DFT results

α-cristobalite SiO2(101) with 4.9 single silanols per nm², band of the Si-O stretch of OH bonded to Si (mixed with the bend of OH bonded to Si; motion of the slab's own bonds; one mode per cell) at the reacting site before the step O-Hf(OMe)3* + H2S → O-Hf(OMe)2(SH)* + MeOH (earlier: Hf(OMe)4 monomer binds at O-H and loses OMe as MeOH), 1.6 nm² cell by PBEsol (remark: such values missed their lab check in r2SCAN+rVV10) → wave number (harmonic) 989 1/cm